With WC, we obtain for VCr2 (space group Fd-3m) a lowest optical-branch frequency at the BZ center (negative for an imaginary mode) of 207.6 cm-1.

Calculations on CaMgZn2In intermetallic (space group I-4m2) with SG4 yield a formation energy from the elements of -0.22 eV atom⁻¹.

Calculations on Ga3SeS2 (space group P-1) with r2SCAN+D3(BJ) yield a mean bond length at the Se site for 3-fold coordination of 2.448 Å.

With HSE06+D3(BJ), we obtain for AuH4WNS4 (space group I-4) (using the AgH4WNS4 cell parameters) a lowest optical-branch frequency at the BZ center (negative for an imaginary mode) of -177.3 cm-1.

When ZnSiN2 (Pna21) is measured, the refractive index is 2.205 (film, at 676.4 nm, along c, TE max guided mode, assumed to be n_z). With DFT-PBEsol, we obtain for orthorhombic ZnSiN2 (space group Pna21) (+0.5% biaxial strain in the (001) plane) a lowest optical-branch frequency at the BZ center (negative for an imaginary mode) of 140.3 cm-1, a mean high-frequency relative permittivity of 5.211 and a zero-frequency electronic refractive index (directional average) of 2.283.

With PBEsol on HSE06 bands + SOC, we obtain for NbPtGa intermetallic (space group F-43m) a directionally averaged electron mobility at room temperature of 1406 cm² V⁻¹ s⁻¹, a μe along the stress axis at room temperature of 1406 cm² V⁻¹ s⁻¹, an average electron mobility perpendicular to the stress at room temperature of 1406 cm² V⁻¹ s⁻¹, an isotropically averaged hole mobility (T = 300 K) of 958.5 cm² V⁻¹ s⁻¹, a μh along the stress axis at room temperature of 958.5 cm² V⁻¹ s⁻¹ and an average hole mobility perpendicular to the stress at room temperature of 958.5 cm² V⁻¹ s⁻¹.

Calculations on ZnPdCu2 intermetallic (space group P4/mmm) with hybrid DFT (HSE06) (remark: doubtful: the cell and its end members may not have kept one structure) yield a mixing energy relative to PdCu and ZnCu in the Pm-3m structure of -184.1 meV atom⁻¹.

Calculations on niobium tungsten titanium oxide (NbWTiO9) (space group P3m1) with PET-OMat-S (machine-learned potential) yield an elastic tensor component C44 of 114.4 GPa, a ν_VRH of 0.311, a polycrystalline longitudinal sound velocity of 7.363 km s⁻¹, a shear sound speed (polycrystalline) of 3.855 km s⁻¹ and a Debye temperature (elastic) of 520.7 K.

With DFT (r2SCAN), we obtain for K4H2ClBr (space group P2/m) (-1.5% (001) biaxial strain) (remark: without LO-TO splitting) a highest-frequency Γ mode without LO–TO splitting of 636 cm-1.

Calculations on molybdenum bromide (MoBr3) (space group C2/m) (using the MoCl3 cell parameters) with hybrid DFT (HSE06) yield a highest spin magnetic moment among all atomic sites of 2.071 μ_B.

Calculations on WRh intermetallic (space group P4/mmm) with PBEsol+DMFT yield a largest paramagnetic-state d-shell local moment at long times of 0.025 μ_B, a maximum instantaneous local moment of a d shell of 1.266 μ_B and a m*/m_band of 1.041.

Calculations on In3GaSb4 (space group I-42m) with DFT-PBEsol yield an elastic tensor component C44 of 29.69 GPa, a ν_VRH of 0.282, an empirically estimated Vickers hardness of 3.447 GPa, a polycrystalline longitudinal sound velocity of 3.641 km s⁻¹, a shear sound speed (polycrystalline) of 2.007 km s⁻¹ and a Debye temperature (elastic) of 207.6 K.